r2SCAN-D4/SMD//B3LYP-D4 predicts that the aqueous cleavage of the Al-O bond of AlF2(H2O)-OAl(OH)2(H2O) (a cluster model of Al2O3) by HCl (3 further explicit waters, etchant at 1 mol/L, its parts already together, a path on which the metal first binds the new group) (remark: this method missed its lab check; the change with temperature is unreliable; the metal has fewer neighbors than in many solids, so may react far more easily than its film; the metal may hold too few waters; ωB97M-V's barriers on metals are below measured ones; forms with a further bridge, which can be much lower, were left out) has a log10 of the per-bond transition state theory rate in s⁻¹ at 80 °C with 1 M preformed etchant complex of 4.1. DLPNO-CCSD(T)/CBS//B3LYP-D4 plus ωB97M-V/SMD solvation predicts that the oxidative attack of H2O2 together with HF on the Si–Si bond of the silicon model cluster SiH2(OH)-SiH3 in water (3 extra explicit H2O, preassociated etchant at 1 mol/L, multistep oxidation) (remark: this method missed its lab check; the change with temperature is unreliable) has a log10 of the per-bond transition state theory rate in s⁻¹ at 80 °C with 1 M preformed etchant complex of -3.7. PBE0-D3(BJ)/SMD//B3LYP-D4 gives the aqueous cleavage of the Si-O bond of Si(OH)3-OCH3 (a cluster model of deposited SiO2) by water (helped by H3PO4) (microsolvated by 3 extra waters, 1 mol/L etchant, associative route) (remark: this method missed its lab check; the change with temperature is unreliable) a log10 of the Eyring rate constant per bond (s⁻¹) at 80 °C and 1 M etchant of 1.4 and a log10 of the Eyring rate constant per bond (s⁻¹) at 160 °C and 1 M etchant of 1.4. ωB97M-V/C-PCM//B3LYP-D4 gives the aqueous cleavage of the Sn-O bond of Sn(CH3)2(OH)-OSn(OH)2CH3 (a cluster model of a tin-oxo resist) by F⁻ (extra explicit waters: 3, etchant: 1 M, path: new group binds to the metal first) (remark: this method missed its lab check; the change with temperature is unreliable; rough, as its top isn't a saddle; the metal has fewer neighbors than in many solids, so may react far more easily than its film; the metal may hold too few waters; ωB97M-V's barriers on metals are below measured ones; forms with a further bridge, which can be much lower, were left out) a log10 of the Eyring rate constant per bond (s⁻¹) at 80 °C and 1 M etchant of 7.7. DLPNO-CCSD(T)/CBS//B3LYP-D4 plus ωB97M-V/SMD solvation gives the SiH3-SiH3/OH⁻ etch reaction (silicon cluster model, Si-Si bond breaking, aqueous) (microsolvated by 6 extra waters, 1 mol/L etchant, associative route) (remark: this method missed its lab check; the change with temperature is unreliable) a log10 of the Eyring rate constant per bond (s⁻¹) at 80 °C and 1 M etchant of 3.6. LC-ωPBE-D3(BJ)/SMD//B3LYP-D4 predicts that Ti–N bond cleavage in TiF3-NH2 (a cluster model of an oxidized titanium nitride surface) by HCl in aqueous solution (3 more waters included explicitly, 1 mol dm⁻³ etchant with its components already associated, metal first takes up the new ligand) (remark: this method missed its lab check; the change with temperature is unreliable; the metal has fewer neighbors than in many solids, so may react far more easily than its film; the metal may hold too few waters; ωB97M-V's barriers on metals are below measured ones) has a log10 of the per-bond transition state theory rate in s⁻¹ at 80 °C with 1 M preformed etchant complex of 3.2. PBE0-D3(BJ)/SMD//B3LYP-D4 gives the aqueous cleavage of the Ge-Ge bond of GeH3-GeH3 (a cluster model of germanium) by NH2O⁻ (3 extra explicit H2O, [etchant] = 1 M, direct route, no adduct) (remark: this method missed its lab check; the change with temperature is unreliable; ωB97M-V's barriers for Ge and SiGe are far above those from measured etch rates) a log10 of the Eyring rate constant per bond (s⁻¹) at 80 °C and 1 M etchant of -6.1. r2SCAN-D4/SMD//B3LYP-D4 predicts that the aqueous Si(CH3)3-NHSiH3 + H2F3⁻ reaction (Si–N cleavage, SiCN cluster model) (3 extra explicit H2O, [etchant] = 1 M, direct route, no adduct) (remark: this method missed its lab check; the change with temperature is unreliable; ωB97M-V's Si-N barriers are far below those from measured etch rates) has a log10 of the Eyring rate constant per bond (s⁻¹) at 80 °C and 1 M etchant of 3.4. LC-ωPBE-D3(BJ)/SMD//B3LYP-D4 gives Si-Cl cleavage in Si(SiH3)3-Cl by F⁻ (halogen-etched Si cluster model, aqueous) (microsolvated by 4 extra waters, 1 mol/L etchant, associative route) (remark: this method missed its lab check; the change with temperature is unreliable; rough, as its top isn't a saddle) a log10 of the Eyring rate constant per bond (s⁻¹) at 80 °C and 1 M etchant of 6.8. LC-ωPBE-D3(BJ)/SMD//B3LYP-D4 predicts that the aqueous cleavage of the Si-Ge bond of Si(OH)3-GeH3 (a cluster model of SiGe) by HF with H3O⁺ (3 further explicit waters, etchant at 1 mol/L, its parts already together, associative path) (remark: this method missed its lab check; the change with temperature is unreliable; ωB97M-V's barriers for Ge and SiGe are far above those from measured etch rates) has a log10 of the per-bond transition state theory rate in s⁻¹ at 80 °C with 1 M preformed etchant complex of -3.0. r2SCAN-D4/SMD//B3LYP-D4 gives the aqueous cleavage of the Si-O bond of Si(OSiH3)2(SiH3)-OSiH3 (a cluster model of silicon's native oxide) by H3PO4 (3 further explicit waters, etchant at 1 mol/L, associative path) (remark: this method missed its lab check; the change with temperature is unreliable) a log10 of the Eyring rate constant per bond (s⁻¹) at 80 °C and 1 M etchant of 0.1 and a log10 of the Eyring rate constant per bond (s⁻¹) at 160 °C and 1 M etchant of 0.2. ωB97M-V/C-PCM//B3LYP-D4 gives the aqueous cleavage of the Si-O bond of Si(OH)3-OAs(OH)2 (a cluster model of arsenic-doped oxide) by H3PO4 with H3O⁺ (with 3 extra water molecules treated explicitly, 1 mol L⁻¹ preassembled etchant, via an associative pathway) (remark: this method missed its lab check; the change with temperature is unreliable) a log10 of the per-bond transition state theory rate in s⁻¹ at 80 °C with 1 M preformed etchant complex of 0.8 and a log10 of the per-bond transition state theory rate in s⁻¹ at 160 °C with 1 M preformed etchant complex of 1.0. DLPNO-CCSD(T)/CBS//B3LYP-D4 plus ωB97M-V/SMD solvation gives the cleavage of the Si–O bond in Si(OH)3-OH by aqueous H3PO4 (+1 explicit H2O, [etchant] = 1 M, associative route) (remark: this method missed its lab check; the change with temperature is unreliable) a log10 of the Eyring rate constant per bond (s⁻¹) at 80 °C and 1 M etchant of 2.1 and a log10 of the Eyring rate constant per bond (s⁻¹) at 160 °C and 1 M etchant of 2.2. PBE0-D3(BJ)/SMD//B3LYP-D4 gives the aqueous oxidation of the Si-H bond of SiH2(SiH3)-H (a cluster model of silicon) by H2O2 with HF (3 further explicit waters, etchant at 1 mol/L, its parts already together, multistep oxidation) (remark: this method missed its lab check; the change with temperature is unreliable) a log10 of the per-bond transition state theory rate in s⁻¹ at 80 °C with 1 M preformed etchant complex of -7.5. PBE0-D3(BJ)/SMD//B3LYP-D4 predicts that the aqueous cleavage of the Ga-As bond of Ga(OH)2(H2O)-AsH2 (a cluster model of GaAs) by OH⁻ (no further explicit waters, etchant at 1 mol/L, hydrolysis) (remark: this method missed its lab check; the metal has fewer neighbors than in many solids, so may react far more easily than its film; the metal may hold too few waters; with so few waters the barrier may be far off; ωB97M-V's barriers on metals are below measured ones) has a log10 of the Eyring rate constant per bond (s⁻¹) at 25 °C and 1 M etchant of -4.5. r2SCAN-D4/SMD//B3LYP-D4 gives the aqueous oxidation of the Ge-Si bond of Ge(OH)-Si at a corner of a ten-atom cage cut from silicon and capped with H, as on a (111) face, with Si elsewhere (a cluster model of SiGe) by HO2⁻ (3 additional explicit water molecules, 1 M etchant, stepwise oxidation) (remark: this method missed its lab check; the change with temperature is unreliable; ωB97M-V's barriers for Ge and SiGe are far above those from measured etch rates) a log10 of the Eyring rate constant per bond (s⁻¹) at 80 °C and 1 M etchant of 7.8. LC-ωPBE-D3(BJ)/SMD//B3LYP-D4 gives the aqueous cleavage of the Si-O bond of Si(CH3)(OH)2-OSiH3 (a cluster model of a low-k organosilicate) by HF2⁻ (2 further explicit waters, etchant at 1 mol/L, associative path) (remark: this method missed its lab check; the change with temperature is unreliable) a log10 of the Eyring rate constant per bond (s⁻¹) at 80 °C and 1 M etchant of 2.2. r2SCAN-D4/SMD//B3LYP-D4 predicts that the SiF3-SiF3/OH⁻ etch reaction (silicon cluster model, Si-Si bond breaking, aqueous) (microsolvated by 3 extra waters, 1 mol/L etchant, associative route) (remark: this method missed its lab check; the change with temperature is unreliable) has a log10 of the Eyring rate constant per bond (s⁻¹) at 80 °C and 1 M etchant of 5.6. ωB97M-V/C-PCM//B3LYP-D4 gives the Si–O cleavage reaction Si(CH3)2(OH)–OSi(OH)3 + OH⁻ + N(CH3)4⁺ in water (cluster model of low-κ OSG) (with 3 extra water molecules treated explicitly, 1 mol L⁻¹ preassembled etchant, via an associative pathway) (remark: this method missed its lab check; the change with temperature is unreliable) a log10 of the per-bond transition state theory rate in s⁻¹ at 80 °C with 1 M preformed etchant complex of -0.2. ωB97M-V/C-PCM//B3LYP-D4 predicts that Mo-O bond breaking by H2O in the water-solvated MoO2(OH)-OMoO2OH cluster model of MoO3 (microsolvated with 1 extra H2O, in neat H2O, hydrolysis mechanism) (remark: this method missed its lab check; the change with temperature is unreliable; the metal has fewer neighbors than in many solids, so may react far more easily than its film; the metal may hold too few waters; ωB97M-V's barriers on metals are below measured ones; forms with a further bridge, which can be much lower, were left out) has a per-bond log10 TST rate (rate in s⁻¹) in water alone at T = 80 °C of 5.6 and a per-bond log10 TST rate (rate in s⁻¹) in water alone at T = 160 °C of 6.7. r2SCAN-D4/SMD//B3LYP-D4 predicts that the aqueous cleavage of the Si-C bond of Si(OH)F2-CH2SiH3 (a cluster model of SiC or SiCO) by OH⁻ with N(CH3)4⁺ (3 further explicit waters, etchant at 1 mol/L, its parts already together, associative path) (remark: this method missed its lab check; the change with temperature is unreliable) has a log10 of the per-bond transition state theory rate in s⁻¹ at 80 °C with 1 M preformed etchant complex of -4.6. r2SCAN-D4/SMD//B3LYP-D4 gives W–O bond cleavage in WO2(OH)-OWO2OH (a cluster model of WO3) by Cl⁻ in aqueous solution (extra explicit waters: 3, etchant: 1 M, path: new group binds to the metal first) (remark: this method missed its lab check; the change with temperature is unreliable; rough, as its top isn't a saddle; the metal has fewer neighbors than in many solids, so may react far more easily than its film; the metal may hold too few waters; ωB97M-V's barriers on metals are below measured ones; forms with a further bridge, which can be much lower, were left out) a log10 of the Eyring rate constant per bond (s⁻¹) at 80 °C and 1 M etchant of 6.4. r2SCAN-D4/SMD//B3LYP-D4 gives the oxidation of the Ge-Ge bond in the Ge(OH)3-GeH3 cluster (a model for germanium) by H2O2 in the presence of F⁻ in aqueous medium (3 extra explicit H2O, preassociated etchant at 1 mol/L, multistep oxidation) (remark: this method missed its lab check; the change with temperature is unreliable; ωB97M-V's barriers for Ge and SiGe are far above those from measured etch rates) a log10 of the per-bond transition state theory rate in s⁻¹ at 80 °C with 1 M preformed etchant complex of 2.3. LC-ωPBE-D3(BJ)/SMD//B3LYP-D4 gives wet-chemical Si-H bond oxidation by aqueous H2SO5 in a Si(SiH3)F2-H cluster representing silicon (3 extra explicit H2O, preassociated etchant at 1 mol/L, multistep oxidation) (remark: this method missed its lab check; the change with temperature is unreliable) a log10 of the per-bond transition state theory rate in s⁻¹ at 80 °C with 1 M preformed etchant complex of -5.1 and a log10 of the per-bond transition state theory rate in s⁻¹ at 130 °C with 1 M preformed etchant complex of -4.0.